Compound	Symmetry	System	Functional	Remark	Result
MoNi$_{2}$	#63	(001) slab, 4.2 Å thin film	r2SCAN	-	mean distance to the nearest neighbour 2.445 Å; distance between the film's outermost nuclei 2.001 Å; shortest distance between two atoms 2.412 Å
CaCuF$_{5}$	#15	Y at the Ca position, sublattice concentration 1/4	N12	not the ground state; doubtful: the moment doesn't fit the electron count, so bands are partly filled on this k-mesh	net spin moment of the cell 6.669 μB; largest spin moment on one atom 0.969 μB
L12-ordered Au$_{3}$Cu	-	Sb at the Au position, sublattice concentration 1/24	LDA	doubtful	density of states within about 0.4 eV of the Fermi level 0.324 states/eV per atom
MgGeN$_{2}$ (magnesium germanium nitride)	#122	(110) slab, 8.3 Å thin film	HSE06	-	mean distance to the nearest neighbour 1.869 Å; distance between the film's outermost nuclei 6.925 Å; shortest distance between two atoms 1.730 Å
ordered Ba$_{0.5}$Sr$_{0.5}$Te	#160	neutral Sr vacancy defect, pure-element reservoirs, 28-atom supercell	SevenNet-l3i5 (machine-learned potential)	-	defect formation energy 4.0 eV
ZrSnS$_{3}$Se	#156	Ta at the Zr position (site 2 of 2), sublattice concentration 1/6	rev-vdW-DF2	doubtful	net spin moment of the cell 0.195 μB; largest spin moment on one atom 0.053 μB
Ti2Ni-type Hf$_{2}$Rh	-	Ta at the Hf position (6-fold site), sublattice concentration 1/16	r2SCAN+SOC	doubtful: it includes the strain energy of another functional's geometry	substitution energy 0.6 eV
ScCuSSe	#12	(100) slab, 18.6 Å thin film	PET-OMat-S (machine-learned potential)	-	surface energy 0.3 J/m2
Sb3SeS2	P1	-	OFR2	doubtful	density of states within about 0.4 eV of the Fermi level 0.142 states/eV per atom
LiNbO3-type lithium tantalate	-	As at the Ta position, sublattice concentration 1/8	r2SCAN	-	lattice constant a 5.103 Å; lattice constant c 13.66 Å; mean distance from the doped site to its 6 nearest neighbours 1.874 Å; change in volume per atom -2.461 %
Hg$_{3}$Zn$_{3}$Se$_{3}$STe$_{2}$	#8	-	PET-OMat-S (machine-learned potential)	-	volume 28 Å³/atom
Ir$_{2}$Pt	-	film with its surfaces parallel to the (010) planes, ≈12 Å thick, Ir → Co substitution at the outermost Ir sites	PBEsol	-	work function 5.2 eV
B$_{8}$N$_{3}$P$_{4}$As	#25	Al at the B position (site 1 of 6), sublattice concentration 1/32	SCAN+rVV10	doubtful: it includes the strain energy of another functional's geometry	substitution energy 0.2 eV
BaSrCrNbO$_{6}$	#216	-	MACE-MPA-0 (machine-learned potential)	not the ground state	elastic Debye temperature 543.9 K
TiRhPdCu	#47	Zr at the Ti position, sublattice concentration 1/8	r2SCAN	-	substitution energy -0.2 eV
Cu$_{2}$HgSiSSe$_{3}$	#8	(010) slab, 4.0 Å thin film	r2SCAN	-	ionization energy 5.8 eV